We ran r2SCAN+rVV10 on a (10-10)-oriented surface of Tl3PO4 (P63, #173) and found that its E_surf is 0.29 J m⁻². We ran DFT-r2SCAN on a (130)-oriented surface of AlSi2C2N (Cmc21, #36) and found that its E_surf is 2.51 J m⁻². We ran DFT-r2SCAN on a (10-11)-oriented surface of W2AlC (P63/mmc, #194) and found that its E_surf is 2.19 J m⁻². We ran r2SCAN+rVV10 on the (001) surface of Cs2MgCd2Te4 (Ibam) (remark: may be polar) and found that its E_surf is 0.74 J m⁻². We ran DFT-r2SCAN on a (20-21)-oriented surface of FeRuP (P-62m, #189) and found that its E_surf is 1.83 J m⁻². When a (013)-oriented surface of TiCuSi (Pnma, #62) is calculated with DFT-r2SCAN, the E_surf is 2.07 J m⁻². When a (11-20)-oriented surface of BiPt2P7F24 (R3m, #160) is calculated with r2SCAN+rVV10, the E_surf is 0.10 J m⁻². We ran r2SCAN+rVV10 on a (150)-oriented surface of LaCu3 (Immm, #71) and found that its E_surf is 1.39 J m⁻². When a (102)-oriented surface of Ag47SbS24 (Amm2, #38) is calculated with DFT-r2SCAN, the E_surf is 0.35 J m⁻². When the (101) surface of rutile NbO2 (P42/mnm) is calculated with DFT-r2SCAN, the E_surf is 1.05 J m⁻². We ran r2SCAN+rVV10 on the (01-12) surface of AgI (P-3m1) and found that its E_surf is 0.22 J m⁻². When a (110)-oriented surface of Y4Mg3Si2 (Amm2, #38) is calculated with DFT-r2SCAN, the E_surf is 0.92 J m⁻². We ran DFT-r2SCAN on the (010) surface of ThP2O7 (Pca21) and found that its E_surf is 0.36 J m⁻². We ran DFT-r2SCAN on a (10-10)-oriented surface of AgSe (P63mc, #186) and found that its E_surf is 0.06 J m⁻². We ran DFT-r2SCAN on a (11-1)-oriented surface of SrPb2Cd2S3F4 (C2, #5) and found that its E_surf is 0.47 J m⁻². When a (010)-oriented surface of NaSn6Ge24MoTe32 (P1, #1) is calculated with r2SCAN+rVV10, the E_surf is 0.36 J m⁻².